SrBi2ZrO6 in R-3 | DD-RSH-CAM | calculated smallest valence-to-conduction band gap at the same k-point 4.829 eV